{"compound": "tetragonal MgPt2Al9 intermetallic", "space_group": "No. 141", "method": "DFT-r2SCAN", "mean Bader charge on magnesium atoms [e]": 1.47, "mean Bader charge on platinum atoms [e]": -4.59, "mean Bader charge on aluminum atoms [e]": 0.86}
{"compound": "orthorhombic Hf3IrGa3 intermetallic", "space_group": "No. 63", "method": "DFT-r2SCAN", "mean Bader charge on hafnium atoms [e]": 1.46, "mean Bader charge on iridium atoms [e]": -1.76, "mean Bader charge on gallium atoms [e]": -0.88}
{"compound": "orthorhombic Ca2CoRh2Ir2B4", "space_group": "No. 69", "method": "DFT-r2SCAN", "mean Bader charge on calcium atoms [e]": 1.40, "mean Bader charge on cobalt atoms [e]": -0.15, "mean Bader charge on rhodium atoms [e]": -0.37, "mean Bader charge on iridium atoms [e]": -0.81, "mean Bader charge on boron atoms [e]": -0.07}
{"compound": "cubic lutetium nickel oxide LuNi2O4", "space_group": "No. 227", "method": "r2SCAN+U", "mean Bader charge on lutetium atoms [e]": 2.10, "mean Bader charge on nickel atoms [e]": 1.39, "mean Bader charge on oxygen atoms [e]": -1.22}
{"compound": "monoclinic TaTeS", "space_group": "No. 11", "method": "r2SCAN+rVV10", "mean Bader charge on tantalum atoms [e]": 1.54, "mean Bader charge on tellurium atoms [e]": -0.54, "mean Bader charge on sulfur atoms [e]": -1.01}
{"compound": "Pd6AgGa", "space_group": "P4/mmm", "method": "DFT-r2SCAN", "mean Bader charge on palladium atoms [e]": -0.15, "mean Bader charge on silver atoms [e]": 0.16, "mean Bader charge on gallium atoms [e]": 0.72}
{"compound": "tetragonal Ni5ZnGa2 intermetallic", "space_group": "No. 139", "method": "DFT-r2SCAN", "mean Bader charge on nickel atoms [e]": -0.21, "mean Bader charge on zinc atoms [e]": 0.28, "mean Bader charge on gallium atoms [e]": 0.38}
{"compound": "tetragonal RhIr2Al3 intermetallic", "space_group": "No. 123", "method": "DFT-r2SCAN", "mean Bader charge on rhodium atoms [e]": -2.01, "mean Bader charge on iridium atoms [e]": -2.34, "mean Bader charge on aluminum atoms [e]": 2.23}
{"compound": "LiAcP4O12", "space_group": "C2/c", "method": "DFT-r2SCAN", "mean Bader charge on lithium atoms [e]": 0.91, "mean Bader charge on actinium atoms [e]": 2.49, "mean Bader charge on phosphorus atoms [e]": 3.88, "mean Bader charge on oxygen atoms [e]": -1.58}
{"compound": "tetragonal Sr2Rh4IrSn3 intermetallic", "space_group": "No. 115", "method": "DFT-r2SCAN", "mean Bader charge on strontium atoms [e]": 1.42, "mean Bader charge on rhodium atoms [e]": -0.78, "mean Bader charge on iridium atoms [e]": -0.64, "mean Bader charge on tin atoms [e]": 0.30}
{"compound": "rhombohedral europium protactinium phosphide EuPaP2", "space_group": "No. 166", "method": "DFT-r2SCAN", "mean Bader charge on europium atoms [e]": 1.40, "mean Bader charge on protactinium atoms [e]": 1.91, "mean Bader charge on phosphorus atoms [e]": -1.65}
{"compound": "Sn3GeBr8", "space_group": "R-3m", "method": "r2SCAN+rVV10", "mean Bader charge on tin atoms [e]": 1.18, "mean Bader charge on germanium atoms [e]": 1.01, "mean Bader charge on bromine atoms [e]": -0.57}